Calculated properties

With r2SCAN+rVV10, we obtain for the band of the Si-O stretch of OH bonded to Hf and Si (one mode per cell) at the reacting site after the step O-H* + HfCl4 → O-HfCl3* + HCl on hydroxylated α-cristobalite SiO₂(101) (single silanols, 4.9 OH/nm²) (1.6 nm² per periodic cell) (remark: the product may have lower forms) a mean internuclear distance r of the bonds taking part in the stretch of 1.675 Å and a Cartesian spring constant between the bonded atoms along the internuclear axis of 18.7 eV/Å². With HSE, we obtain for Fe_B in cubic boron monoarsenide (F4̄3m) (total magnetic moment 5 μB for q = 0 and 4 μB for q = -1) (remark: the spin is unsure; such values missed their lab check) an energy released on relaxing charge state 0 from the equilibrium geometry of charge state -1 to its own of 0.04 eV, a SHR in charge state 0, from the geometry of charge state -1 of 1.1, an effective phonon energy ħΩ in charge state 0, along the 0/-1 configuration coordinate of 36 meV, an energy released on relaxing charge state -1 from the equilibrium geometry of charge state 0 to its own of 0.04 eV, a SHR in charge state -1, from the geometry of charge state 0 of 1.1 and an effective phonon energy ħΩ in charge state -1, along the 0/-1 configuration coordinate of 36 meV. Calculations on monolayer SnS2 on a polar monolayer of α-In2Se3-type In2Te3 (2×2 on √3×√3 cells, rotated by 30°, the polar layer strained to fit, the polar layer's dipole away from SnS2, which lies on its sixfold side) with optB86b-vdW (remark: not checked against measurements; rough, as the gap is nearly or fully closed) yield an energy of the valence band top measured from the vacuum level above of -5.529 eV and a conduction band edge Ec relative to the vacuum level on the upper side of -5.450 eV. Calculations on Hf on C's site in C (Fd-3m) (charge -1, spin 1/2, about D2d symmetry, nucleus: C with 4 C at 1.53 to 1.55 Å, 4.38 Å from the atom with the most spin, mean of 8 alike) with HSE yield a ¹³C Fermi contact term a of 9.53 MHz, an anisotropic ¹³C HFC A_aniso (A∥ = A_iso + 2A_aniso) of 0.27 MHz, a ∫(ρ↑ − ρ↓) dV over the atom's Voronoi cell of 0.002 electrons, a local s-channel spin population (PAW-sphere projection) of 0.001 electrons and a spin-up minus spin-down p occupation in the atom's PAW sphere of 0.001 electrons. Calculations on Sc_Al in α-aluminum(III) oxide (R3̄c) (charge +1, spin 1/2, about C1 symmetry, nucleus: Al with 6 O at 1.82 to 1.99 Å, 1.86 Å from the atom with the most spin) with DD-PBE0 on HSE06 geometries (remark: the isotropic part lacks core polarization) yield a ²⁷Al isotropic hyperfine coupling constant of -26.9 MHz and a b(²⁷Al) = (A∥ − A_iso)/2 of 0.91 MHz. Calculations on a Ga atom (bonded to 4 O; 2.60 Å from the defect) at interstitial H (charge -1; as a hydroxyl; nearest metals Ga at 2.4 Å, Ga at 2.6 Å, Ga at 2.6 Å, In at 2.7 Å and In at 3.4 Å) in amorphous In-Ga oxide (In:Ga = 1:1) with LAK on r2SCAN geometries (remark: such values missed their lab check; a learned potential made the glass; metals trap two of the electrons, and in HSE06 such forms are almost never as stable as charge +1) yield a C_Q (e²qQ/h) of ⁷¹Ga of 20.9 MHz. Calculations on gas-phase Al(CH₃CH(CH₃)O)(CH₃)I + HI → Al(CH₃CH(CH₃)O)I2 + CH₄ with CCSD(T)//ωB97X-D3(BJ) (remark: the same calculation in ωB97M-V missed its lab check on activation energies; its basis overbinds saddles with such heavy atoms, so the barrier is probably too low) yield an enthalpic barrier at 298 K from infinitely separated reactants along the singlet reaction path of 29.5 kJ/mol. Calculations on the O atom (of those within 4 Å) whose 1s level changes most at an O vacancy holding one H (charge -1; with two electrons trapped on metals) in amorphous In-Zn-O with In:Zn = 5:1 with r2SCAN ΔSCF (remark: not checked against measurements; a learned potential made the glass; without the cell's charged background, about 0.2 eV higher per unit of positive charge; most sites may ionize in a larger cell; some sites aren't minima in HSE06; most sites are probably less stable than at charge +1) yield an O 1s XPS binding-energy shift from the element's mean in the defect-free film (13-site average) of -0.34 eV, an O 1s chemical shift with respect to the average O 1s binding energy in the defect-free film, lowest of 13 sites of -0.93 eV, a highest O 1s core-level shift among 13 sites, relative to the mean O 1s binding energy of the defect-free film of 0.11 eV, an O 1s core-level shift (CLS) averaged over the 4 sites with 3 In as bonded neighbours and referenced to the mean O binding energy in the defect-free film of -0.48 eV and an O 1s core-level shift (CLS) averaged over the 7 sites with 4 In as bonded neighbours and referenced to the mean O binding energy in the defect-free film of -0.18 eV.